Simulation summary

the reaction MoCp(CO)2(NO)(g) + 5 H2O2(g) → Mo(s) + 6 CO2(g) + CO(g) + 15/2 H2(g) + 1/2 N2(g); CCSD(T) with measured sublimation enthalpies; reaction enthalpy ΔH at T = 298 K: -16.23 eV
reaction Ru(C6H6)(tmm)(g) + 10/3 HCHO(g) → Ru(s) + 5 C2H2(g) + 10/3 CO(g) + 13/3 H2(g), tmm: trimethylenemethane; ωB97M-V with measured sublimation enthalpies (remark: this method missed its lab check); reaction enthalpy ΔH at T = 298 K: 8.82 eV
the reaction Ir(CH2CHCH2)3(g) + 6 HCHO(g) → Ir(s) + 9/2 C2H4(g) + 6 CO(g) + 9/2 H2(g); ωB97M(2) with measured sublimation enthalpies (remark: the same calculation in ωB97M-V missed its lab check); reaction enthalpy ΔH at T = 298 K: 0.70 eV
the reaction Rh(C2H4)2(acac)(g) → Rh(s) + 2 C2H4(g) + 3/2 C2H2(g) + 2 CO(g) + 2 H2(g), acac: acetylacetonate; ωB97M-V with measured sublimation enthalpies (remark: this method missed its lab check); reaction enthalpy ΔH at T = 298 K: 4.90 eV